With r2SCAN, we obtain for the O atom (of those within 4 Å) whose 1s level changes most at interstitial H (charge -1) in amorphous InGaZnO_x (In/Ga/Zn molar ratio 3/1/1) (remark: such values missed their lab check; a learned potential made the glass; some sites aren't minima in HSE06; some sites include a lasting rearrangement of the glass; most sites probably have a lower form) a size of the quadrupole coupling C_Q of ¹⁷O (mean over 32 sites) of 3.83 MHz, a size of the quadrupole coupling C_Q of ¹⁷O (lowest of 32 sites) of 1.88 MHz, a size of the quadrupole coupling C_Q of ¹⁷O (highest of 32 sites) of 5.33 MHz, a scatter (1σ) of the size of the quadrupole coupling C_Q of ¹⁷O (over 32 sites) of 1.07 MHz, a size of the quadrupole coupling C_Q of ¹⁷O (mean over the 3 sites where it's bonded to 2 In and 1 Ga) of 4.66 MHz and a size of the quadrupole coupling C_Q of ¹⁷O (mean over the 4 sites where it's bonded to 2 In and 1 Zn) of 4.38 MHz.